DFT results

| Crystal | Space group | Case | Method | Remark | Result |
|---|---|---|---|---|---|
| tetragonal F9 Mg3 O12 Os2 Rb7 Ta2 | P4/nmm | - | r2SCAN | - | shear modulus G 86 GPa; Young modulus 209 GPa |
| rhombohedral Ge1 Ni3 O5 | R-3m | - | r2SCAN+U | the magnetic order is undecided | magnetization M 0.17 μ_B/atom |
| monoclinic Au1 Ta1 Te5 W1 | P2/m | - | PET-MAD, harmonic, on a structure that the potential relaxed and DFT didn't | - | frequency of the softest zone-centre optic mode with a machine-learning interatomic potential (negative when imaginary) 7 cm^-1; ω_max(Γ) (MLIP, no LO-TO splitting) 216 cm^-1; MLIP-predicted frequency of the softest cell-doubling mode (negative for an unstable mode) -84 cm^-1; largest imaginary phonon frequency from a machine-learning potential (given as negative, 0 if none) -84 cm^-1; maximum phonon frequency (machine-learning potential) 216 cm^-1 |
| OsNbO4 | I41md | - | r2SCAN | - | formation energy -2.00 eV per atom |
| Ba2ZrMoO6 | I4/mmm | bands: r2scan, kelvin: 600 | r2SCAN+DMFT on the frontier bands at 600 K, paramagnetic | - | long-lived local moment from DMFT on the frontier bands 2 Bohr magnetons |
| monoclinic Cs4 S5 W1 | P2_1/m | - | r2SCAN | - | electronic part of the relative permittivity at the r²SCAN level 4.19 |
| orthorhombic Cr1 P1 Ru1 | Pnma | - | r2SCAN | - | V/N 13.3 A^3/atom |
| orthorhombic Rh1 Si1 Y1 Zn1 | Pnnm | - | r2SCAN | - | V/N 17.6 A^3/atom |
| tetragonal Cu3 Ga2 In3 P2 S6 | P-42c | - | r2SCAN+rVV10 | - | calculated bandgap energy 0.80 eV |
| monoclinic S4 Sb3 | C2/m | - | r2SCAN+rVV10 | - | theoretical density 4.63 g/cm3; ΔE vs. competing phases 13 meV atom⁻¹; atomisation energy per atom 3.25 eV per atom |
| CuMg2NiO4 | Imma | - | r2SCAN+U | - | incompressibility 171 GPa |
| trigonal Ag3 Ga1 O5 Si1 | P-3m1 | - | r2SCAN | - | formation energy -1.24 eV per atom |